First-principles data

DFT (r2SCAN) gives ZrFeCo4 (F-43m) a maximum atomic magnetic moment μ_max of 3.13 μB, a saturation magnetization of 1.32 T, a magnitude of the spin polarisation of the Fermi-level density of states of 30 % and a magnetic energy difference ΔE = E_other − E_FM (lowest-energy other order) of 90 meV per magnetic atom. r2SCAN+rVV10 predicts that CuBrCl (Cm) has a maximum atomic magnetic moment μ_max of 0.52 μB, a saturation magnetization of 0.00 T and a magnetic energy difference ΔE = E_other − E_FM (lowest-energy other order) of -22 meV per magnetic atom. DFT (r2SCAN) gives MnOF (I41/a) a maximum atomic magnetic moment μ_max of 3.17 μB, a saturation magnetization of 0.00 T and a magnetic energy difference ΔE = E_other − E_FM (lowest-energy other order) of -56 meV per magnetic atom. DFT-PBE predicts that Mn2Co3Ge (P63/mmc) has a maximum atomic magnetic moment μ_max of 3.28 μB, a saturation magnetization of 0.00 T, a magnitude of the spin polarisation of the Fermi-level density of states of 0.0 % and a magnetic energy difference ΔE = E_other − E_FM (lowest-energy other order) of -23 meV per magnetic atom. DFT-PBE predicts that LiMnGe (F-43m) has a maximum atomic magnetic moment μ_max of 3.67 μB, a saturation magnetization of 0.84 T, a magnitude of the spin polarisation of the Fermi-level density of states of 4 % and a magnetic energy difference ΔE = E_other − E_FM (lowest-energy other order) of 109 meV per magnetic atom. r2SCAN+U predicts that RaLa2CoO5 (Immm) has a maximum atomic magnetic moment μ_max of 2.50 μB, a saturation magnetization of 0.00 T and a magnetic energy difference ΔE = E_other − E_FM (lowest-energy other order) of -43 meV per magnetic atom. r2SCAN+U predicts that Ce2UO6 (Immm) has a maximum atomic magnetic moment μ_max of 0.95 μB and a magnetic energy difference ΔE = E_other − E_FM (lowest-energy other order) of 5.9 meV per magnetic atom. DFT (r2SCAN) predicts that MgVO3 (R3c) has a maximum atomic magnetic moment μ_max of 0.77 μB and a saturation magnetization of 0.24 T. r2SCAN+U predicts that LiV2O4 (C2/m) has a maximum atomic magnetic moment μ_max of 1.33 μB, a saturation magnetization of 0.48 T and a magnetic energy difference ΔE = E_other − E_FM (lowest-energy other order) of 25 meV per magnetic atom. DFT-PBE predicts that Mn3Sb4 (C2/m) has a maximum atomic magnetic moment μ_max of 2.99 μB, a saturation magnetization of 0.62 T, a magnitude of the spin polarisation of the Fermi-level density of states of 8 % and a magnetic energy difference ΔE = E_other − E_FM (lowest-energy other order) of 6 meV per magnetic atom. r2SCAN+rVV10 predicts that CuFe2Se4 (Pban) has a maximum atomic magnetic moment μ_max of 3.05 μB, a saturation magnetization of 0.00 T, a magnitude of the spin polarisation of the Fermi-level density of states of 0.0 % and a magnetic energy difference ΔE = E_other − E_FM (lowest-energy other order) of -295 meV per magnetic atom. r2SCAN+U+rVV10 predicts that AgPdMoCl6 (P21212) has a maximum atomic magnetic moment μ_max of 2.06 μB and a saturation magnetization of 0.00 T.